First-principles data

Q: What does HSE06 give for interstitial hydrogen near the 4H-SiC(112̄0)/SiO₂ interface (within amorphous SiO₂, 2.2 Å off interface 1, attached to 1 O in charge state q = +1, to 1 O in charge state q = -1) (remark: one site in one model; the H stays a proton, with its electrons on the stack's own atoms; its depth differs with its charge)?
A: The net spin moment (charge state -1) is 0.00 μB, the length of the H atom's shortest bond, to O (charge state -1) is 0.977 Å and the intrinsic atomic orbital (IAO) charge of the H atom (charge state -1) is 0.39 e.

Q: What does HSE06-D3(BJ) on r2SCAN+rVV10 geometries give for one Br atom on free-standing monolayer h-BN with a four-atom hole (one B and its three neighbours) (at the transition state for passing through) (remark: bonds of the sheet break open)?
A: The net spin moment is 1 μB and the calculated gap between the filled and empty levels at Γ (in a periodic sheet of 68 atoms) is 0.79 eV.

Q: What does HSE06 give for an O vacancy near the HfO₂/In-terminated InP(001) interface (2.1 Å into the amorphous HfO2 from interface 1, the upper cation-terminated (001) face of InP against HfO2, at a site bonded to 3 Hf) (remark: one site in one model)?
A: The net spin moment (charge state +2) is 0.00 μB and the shortest distance across the vacancy, Hf-Hf (charge state +2) is 3.58 Å.

Task: estimate the HSE06 result for F_i near the a-HfO₂/a-InGaZnO₄ interface (5.0 Å into the amorphous InGaZnO4 from interface 2, bonded to 1 In + 1 Zn at charge -1) (remark: one site in one model).
Answer: net spin moment (charge state -1) 0.00 μB, length of the F atom's shortest bond, to Zn (charge state -1) 1.981 Å and intrinsic atomic orbital (IAO) charge of the F atom (charge state -1) -0.65 e

Task: estimate the HSE06 result for interstitial In near the interface of amorphous SiO2 on amorphous InGaZnO4 (model 2) (0.6 Å into the amorphous SiO2 from interface 1, bonded to 6 O at charge +3, bonded to 6 O at charge +1) (remark: one site in one model).
Answer: net spin moment (charge state +3) 0.00 μB, length of the In atom's shortest bond, to O (charge state +3) 2.079 Å and intrinsic atomic orbital (IAO) charge of the In atom (charge state +3) 1.28 e

Task: estimate the HSE06 result for Ga at the Al site near the Al₀.₂₅Ga₀.₇₅N(0001) interface with Al₂O₃ on top (1.7 Å into amorphous Al₂O₃ from interface 1 (Ga face, (0001), of Al₀.₂₅Ga₀.₇₅N), site bonded to 5 O) (remark: one site in one model).
Answer: net spin moment (charge state -2) 0.00 μB, length of the Ga atom's shortest bond, to O (charge state -2) 1.964 Å and intrinsic atomic orbital (IAO) charge of the Ga atom (charge state -2) 0.57 e

Q: What does HSE06 give for V_O + H near the interface of amorphous Al₂O₃ on beta-Ga₂O₃(2̄01) (β-Ga₂O₃, d = 3.3 Å from interface 1) (remark: one site in one model; the passivant doesn't stay bonded at the defect)?
A: The net spin moment (charge state +3) is 0.00 μB, the length of the H atom's shortest bond, to O (charge state +3) is 0.997 Å and the intrinsic atomic orbital (IAO) charge of the H atom (charge state +3) is 0.38 e.

Q: What does HSE06 give for C_Hf defect near the interface between amorphous HfO₂ and the amorphous SiO₂ beneath it (z = 0.1 Å into a-SiO₂ (z = 0 at interface 2), bonding neighbors: 7 O) (remark: one site in one model; its depth differs with its charge)?
A: The net spin moment (charge state +2) is 0.00 μB, the length of the C atom's shortest bond, to O (charge state +2) is 1.223 Å and the intrinsic atomic orbital (IAO) charge of the C atom (charge state +2) is 0.75 e.

Task: estimate the HSE06 result for Si_Al defect near the interface between amorphous Al₂O₃ and the amorphous SiO₂ beneath it (z = 4.9 Å into a-Al₂O₃ (z = 0 at interface 2), bonding neighbors: 5 O) (remark: one site in one model).
Answer: net spin moment (charge state -1) 0.00 μB, length of the Si atom's shortest bond, to O (charge state -1) 1.768 Å and intrinsic atomic orbital (IAO) charge of the Si atom (charge state -1) 0.97 e

Q: What does HSE06 give for Sn on Mo's site beside an adatom of H in free-standing monolayer 2H-MoS2 (remark: the spin is unsure; such sites, shapes and spins missed their lab check)?
A: The net spin moment (charge +1) is 2 μB.

Task: estimate the HSE06 result for an In vacancy close to the interface between Al₂O₃ and the In-terminated InP(001) surface (1.2 Å from interface 1 toward the InP bulk, top cation-terminated (001) InP/Al₂O₃ boundary, bonds to 2 O + 2 P) (remark: one site in one model).
Answer: net spin moment (charge state +1) 0.00 μB and shortest distance across the vacancy, O-P (charge state +1) 1.59 Å

Task: estimate the RPBE-D3(0) on r2SCAN+rVV10 geometries result for a single chlorine atom on a suspended single-layer 1H-WSe₂ membrane with one selenium atom missing from its upper side (landing position, incidence from above).
Answer: net spin moment 1 μB

Task: estimate the HSE06 result for Y adsorbed on free-standing monolayer 1T-PtSe₂ (remark: the same atoms are lower as another defect; such sites, shapes and spins missed their lab check).
Answer: net spin moment (charge +2) 1 μB, distance from the Y atom to its nearest neighbour, Se (charge +2) 2.59 Å, height of the Y atom above the sheet's outer atomic plane (charge +2) 1.20 Å, Bader charge of the Y atom (charge +2) 1.88 e, net spin moment (charge +1) 0.0 μB and distance from the Y atom to its nearest neighbour, Se (charge +1) 2.62 Å

Q: What does HSE06 give for an adatom of Cl on free-standing monolayer ZrNCl (β) (remark: such sites, shapes and spins missed their lab check)?
A: The net spin moment (charge 0) is 1 μB and the net spin moment (charge -1) is 0.0 μB.

Q: What does HSE06 give for As substituting for Sn in free-standing monolayer 1T-SnSe₂ (remark: such sites, shapes and spins missed their lab check)?
A: The net spin moment (charge +1) is 0.0 μB, the distance from the As atom to its nearest neighbour, Se (charge +1) is 2.44 Å, the Bader charge of the As atom (charge +1) is 0.69 e, the net spin moment (charge 0) is 1 μB, the distance from the As atom to its nearest neighbour, Se (charge 0) is 2.63 Å and the Bader charge of the As atom (charge 0) is 0.74 e.

Task: estimate the r2SCAN+rVV10 result for one H atom on free-standing monolayer h-BN with a six-atom hole (one ring) whose 6 rim atoms each carry one H (translocation transition state) (remark: a lower path may be missing; changing places with one of the sheet's atoms may be far easier; changing places with one of the sheet's atoms is probably far easier).
Answer: net spin moment 1 μB

Q: What does HSE06 give for interstitial O near the interface of Al2O3 on 4H-SiC(0001) (0.4 Å into the amorphous Al2O3 from interface 2, the C face, (000-1), of 4H-SiC against Al2O3, bonded to 1 Al + 1 C at charge +1, bonded to 1 Al + 1 C at charge 0) (remark: one site in one model)?
A: The net spin moment (charge state 0) is 0.00 μB, the length of the O atom's shortest bond, to C (charge state 0) is 1.425 Å and the intrinsic atomic orbital (IAO) charge of the O atom (charge state 0) is -0.68 e.

Q: What does r2SCAN give for an isolated Ga atom dissolved interstitially in an amorphous Si-rich SiN:H dielectric (H atomic fraction 13%) (in the 0 charge state, mean over the most stable site of each cell) (remark: the glass is a bond-switching model)?
A: The net spin moment is 1 μB.

Q: What does HSE06 give for a Si dangling bond (backed by two Si and one Ge, a model of the Pb1 centre) with B in place of the Si near the interface of SiO₂/Si₀.₇₅Ge₀.₂₅(001) strained to Si (z = 1.0 Å into Si₀.₇₅Ge₀.₂₅, with z = 0 at interface 1) (remark: one site in one model)?
A: The net spin moment (charge state 0) is 0.00 μB, the length of the B atom's shortest bond, to Si (charge state 0) is 2.001 Å and the intrinsic atomic orbital (IAO) charge of the B atom (charge state 0) is -0.52 e.

Q: What does HSE06 give for an O vacancy with added 2 H near the interface of HfSiO4 on Si(001) (0.4 Å into the amorphous HfSiO4 from interface 1, the upper (001) face of Si against HfSiO4) (remark: one site in one model; its depth differs with its charge)?
A: The net spin moment (charge state +2) is 0.00 μB.

Q: What does HSE06 give for O_i near the a-Al₂O₃/bixbyite In₂O₃(001) interface (0.0 Å into the amorphous Al2O3 from interface 2, bonded to 2 Al + 1 O at charge +2, bonded to 4 In at charge -2) (remark: one site in one model)?
A: The net spin moment (charge state +2) is 0.00 μB, the length of the O atom's shortest bond, to O (charge state +2) is 1.468 Å and the intrinsic atomic orbital (IAO) charge of the O atom (charge state +2) is -0.44 e.

Task: estimate the HSE06 result for substitutional carbon (C_O) with additional hydrogen near the a-Al₂O₃/a-In₃GaZn₂O₈ heterointerface (0.3 Å from interface 1 on the amorphous Al₂O₃ side) (remark: one site in one model).
Answer: net spin moment (charge state -1) 0.00 μB

Q: What does HSE06 give for (V_N + F) near the interface of polar-oriented Al₀.₂₅Ga₀.₇₅N with overlying Si₃N₄ (Al₀.₂₅Ga₀.₇₅N side of interface 1 with Si₃N₄ (Al₀.₂₅Ga₀.₇₅N(0001), metal polarity), distance 1.4 Å) (remark: one site in one model)?
A: The net spin moment (charge state 0) is 0.00 μB, the length of the F atom's shortest bond, to Ga (charge state 0) is 1.901 Å and the intrinsic atomic orbital (IAO) charge of the F atom (charge state 0) is -0.46 e.

Task: estimate the HSE06 result for the Ge_2O≡Ge• dangling bond with added OH, near the GeO₂/Ge(001) interface (in the germanium, 0.8 Å away from interface 1) (remark: one site in one model; the passivant also bonds to other atoms; its depth differs with its charge).
Answer: net spin moment (charge state 0) 0.00 μB